Calculated properties

## chalcopyrite zinc silicon nitride
r²SCAN results
mass density: 4.93 g/cm^3
decomposition energy (negative if stable): 7 meV/atom
cohesion energy: 4.89 eV/atom

## Gd4Hf2NiO12 [P-1, triclinic]
r²SCAN results
mass density: 8.51 g/cm^3
decomposition energy (negative if stable): 66 meV/atom
cohesion energy: 6.83 eV/atom

## Ba7Hf4Nb2O19 [I4/mmm, tetragonal]
r²SCAN results
mass density: 7.59 g/cm^3
decomposition energy (negative if stable): 5 meV/atom
cohesion energy: 6.76 eV/atom
N(E_F): 0.08 per eV per atom

## NiSb23O33(OH)3·H2O [P1, triclinic]
r²SCAN results
mass density: 5.41 g/cm^3
decomposition energy (negative if stable): 34 meV/atom
cohesion energy: 4.01 eV/atom

## C9Ga2W10 [P-6m2, hexagonal]
r²SCAN results
mass density: 14.61 g/cm^3
decomposition energy (negative if stable): 32 meV/atom
cohesion energy: 7.46 eV/atom
N(E_F): 0.13 per eV per atom

## Nb6PdSeTa [P4/nmm, tetragonal]
rev-vdW-DF2 results
mass density: 9.52 g/cm^3
decomposition energy (negative if stable): 45 meV/atom
N(E_F): 0.85 per eV per atom

## CuNSTh [R-3m, rhombohedral]
r²SCAN results
mass density: 8.21 g/cm^3
decomposition energy (negative if stable): 38 meV/atom
cohesion energy: 5.89 eV/atom

## TlAgCd2As2Se6 [I-42m]
r2SCAN+rVV10 results
mass density: 5.93 g/cm^3
decomposition energy (negative if stable): 16 meV/atom
cohesion energy: 2.91 eV/atom